First-principles data

| formula | case | theory | remark | result |
|---|---|---|---|---|
| clean TiN (100) facet | reaction MoCl5 → MoCl4* + Cl* at a full inhibitor layer of methanethiol (bound by MeSH → CH3S* + ½ H2; 6.2 per nm²), less one molecule per cell,, at a gas pressure of 10 Pa, in a 1.78 nm² simulation cell | transition-state theory on rev-vdW-DF2//r2SCAN+rVV10 | not checked against measurements; from a constrained structure, not a true saddle; its electronic state is in doubt; other bonds change too; the adsorbed precursor is ionized, so this holds only at about one per cell; the product can fall back, so it assumes a further step that takes 1 s; the rate leaves out the wait in a deeper state, so may be far too fast; the top may be a constrained point on the way into the layer; with estimated vibrations | log10(net TOF / s⁻¹) at 250 °C, without competing reactions 1.3; log10(net TOF / s⁻¹) at 400 °C, without competing reactions -2.3; log10(net TOF / s⁻¹) at 550 °C, without competing reactions -4.6 |
| a-Si<sub>3</sub>N<sub>4</sub> surface bearing 4.3 NH<sub>2</sub> groups and 4.3 NH groups per nm² | reaction N-H* + Hf(MeCp)2Me(OMe) → N-Hf(MeCp)2(OMe)* + CH4 (Hf(MeCp)2Me(OMe) = methoxo(methyl)bis(methylcyclopentadienyl)hafnium) at a full inhibitor layer of acetylacetone (enol) (bound by Hacac + NH2* → C5H7O2* + NH3; 3.4 per nm²), less one molecule per cell,, at a gas pressure of 10 Pa, in a 1.16 nm² simulation cell | transition-state theory on rev-vdW-DF2//r2SCAN+rVV10 | not checked against measurements; an unconfirmed saddle; its edge-sharing tetrahedra may be unusually reactive; one patch of a glass that a learned potential made; the separated products may be too high; the slab has a lower form; with estimated vibrations | log10(net TOF / s⁻¹) at 150 °C, without competing reactions -21.4; log10(net TOF / s⁻¹) at 250 °C, without competing reactions -18.2; log10(net TOF / s⁻¹) at 350 °C, without competing reactions -16.1 |